Formula & Space group & Case & Theory & E$_{vac}$ − E$_{F}$ [eV] \\
\hline
Y8SiSe4S3 & R-3m & (10-11) surface, ending in half a plane of Y over Se2S2 & r2SCAN meta-GGA & 2.22 \\